Calculated properties

Compound	Symmetry	Theory	Remark	Lowest photon energy with direct absorption coefficient α_dir ≥ 1 μm⁻¹ [eV]	Calculated absorption threshold measured from the band-gap energy [eV]	Lowest photon energy with direct absorption coefficient α_dir ≥ 10 μm⁻¹ [eV]	α_dir(589 nm) [per μm]	Ideal solar cell efficiency for a 0.5 μm thick absorber with direct absorption only [%]
Rb2LiAlP2	Ibam	r2SCAN+rVV10 shifted to the HSE06 gap	-	2.92	0.30	3.14	0.00	5.0
C18H22N2O4	P-1	r2SCAN+rVV10 shifted to the HSE06 gap	-	5.39	0.13	5.88	0.00	0.0
CuZrTiO5	P2_12_12_1	r2SCAN shifted to the HSE06 gap	-	3.91	0.16	3.95	0.00	0.1
NaTl2ScCl6	P2_1/c	r2SCAN+rVV10 shifted to the HSE06 gap	-	4.94	0.21	5.08	0.00	0.0
CsNaUCl6	P-31c	r2SCAN+U shifted to the HSE06 gap	-	4.87	1.53	4.92	0.00	0.3
KTlCdF4	I4mm	r2SCAN shifted to the HSE06 gap	-	5.16	0.00	5.18	0.00	0.0
Sr2BiV3O11	P-1	r2SCAN shifted to the HSE06 gap	-	4.08	0.03	4.80	0.00	0.0
MgGeWO6	P-31c	r2SCAN shifted to the HSE06 gap	-	4.21	0.29	4.41	0.00	0.0
cotunnite-type CaH2	Pnma	r2SCAN shifted to the HSE06 gap	-	4.87	0.82	4.90	0.00	0.0
OF2	Pnma	r2SCAN+rVV10 shifted to the HSE06 gap	-	5.88	0.33	7.70	0.00	0.0
BaSi2TeO8	C2/m	r2SCAN shifted to the HSE06 gap	-	4.76	0.28	5.41	0.00	0.0
C8H16N4O5	P2_1	r2SCAN+rVV10 shifted to the HSE06 gap	-	5.73	0.05	5.87	0.00	0.0
Be2(BO3)(OH)·H2O	P1	r2SCAN+rVV10 shifted to the HSE06 gap	-	7.77	0.28	8.86	0.00	0.0
Sr3TeO4I2	Amm2	r2SCAN shifted to the HSE06 gap	-	4.63	0.38	5.15	0.00	0.0
C8H12Br2O4	P2_1/c	r2SCAN+rVV10 shifted to the HSE06 gap	-	5.74	0.06	5.80	0.00	0.0
FrNbF6	P4_2/mcm	r2SCAN shifted to the HSE06 gap	-	7.67	0.10	7.97	0.00	0.0
Ag3Al2F9	R-3c	r2SCAN shifted to the HSE06 gap	-	5.27	0.82	7.10	0.00	0.0
β-Li5AlO4	-	r2SCAN shifted to the HSE06 gap	-	6.89	0.10	7.24	0.00	0.0
C8H11FN6O7	Cc	r2SCAN+rVV10 shifted to the HSE06 gap	-	3.63	0.09	4.18	0.00	0.4
C4H5IN4O2	P-1	r2SCAN+rVV10 shifted to the HSE06 gap	-	3.51	0.10	3.56	0.00	1.2
AlOBr	Pca2_1	r2SCAN+rVV10 shifted to the HSE06 gap	-	4.64	0.26	6.56	0.00	0.0
K3Ce2YO6	C2/m	r2SCAN+U shifted to the HSE06 gap	-	2.92	0.09	6.22	0.00	5.1
CoPa2SnO8	Cmmm	r2SCAN+U shifted to the HSE06 gap	-	4.43	0.21	4.96	0.00	0.0
Nd3SbO7	Cmcm	r2SCAN shifted to the HSE06 gap	4f levels left out	5.15	0.53	5.95	0.00	0.0
Tl2B4O7	P-1	r2SCAN shifted to the HSE06 gap	-	4.39	0.19	4.62	0.00	0.0
Cl	Cmce	r2SCAN+rVV10 shifted to the HSE06 gap	-	4.10	0.30	4.25	0.00	0.0
MnSeO4·5H2O	P-1	r2SCAN+U+rVV10 shifted to the HSE06 gap	-	4.92	0.86	7.26	0.00	0.0
C12H10N2O3	P-1	r2SCAN+rVV10 shifted to the HSE06 gap	-	3.09	0.13	3.97	0.00	3.0
CaPb3Cl4F4	P4mm	r2SCAN shifted to the HSE06 gap	-	5.19	0.41	5.52	0.00	0.0
CsPbPuI6	P312	r2SCAN+rVV10 shifted to the HSE06 gap	-	3.03	0.20	5.00	0.00	1.8
FeInTeO6	P4_2nm	r2SCAN+U shifted to the HSE06 gap	-	3.80	0.41	4.12	0.00	0.3
YbOBr	P4/nmm	r2SCAN+rVV10 shifted to the HSE06 gap	-	3.62	0.00	3.63	0.00	0.8